DFT results

r²SCAN+U predicts that CaMn3O6 (P2_1/c, no. 14) has an average QTAIM charge of Ca of 1.61 e, an average QTAIM charge of Mn of 1.87 e and an average QTAIM charge of O of -1.20 e.
DFT-r2SCAN gives Ag5Ga2Sn2 (P-1, no. 2) an average QTAIM charge of Ag of -0.16 e, an average QTAIM charge of Ga of 0.16 e and an average QTAIM charge of Sn of 0.24 e.
DFT-r2SCAN gives CaFeGe2Rh (I-4m2, no. 119) an average QTAIM charge of Ca of 1.40 e, an average QTAIM charge of Fe of 0.32 e, an average QTAIM charge of Rh of -0.77 e and an average QTAIM charge of Ge of -0.48 e.
DFT-r2SCAN predicts that Al4Au3Eu2Si2 (Cmmm, no. 65) has an average QTAIM charge of Eu of 1.38 e, an average QTAIM charge of Au of -2.94 e, an average QTAIM charge of Al of 1.77 e and an average QTAIM charge of Si of -0.51 e.